Calculated properties

PBEsol gives NbGaSi2 (P21) a density of states within about 0.2 eV of the Fermi level of 0.330 states/eV per atom.
PBE predicts that Cu2Co (Fm-3m) has a density of states within about 0.2 eV of the Fermi level of 1.521 states/eV per atom, a spin polarisation near the Fermi level of -76.19 %, a shear modulus (Hill average) of 4.19 GPa, a Young's modulus (Hill average) of 12.40 GPa, an elastic constant C11 of 106.7 GPa and an elastic constant C12 of 104.2 GPa.
r²SCAN gives TaW2(10-10) (P-3m1) (t_film = 11.8 Å) a density of states within about 0.2 eV of the Fermi level of 0.641 states/eV per atom.
WC gives the (110) surface of Au3CuIn2 (P4mm) (5.0 Å film) (remark: doubtful) a density of states within about 0.2 eV of the Fermi level of 0.362 states/eV per atom.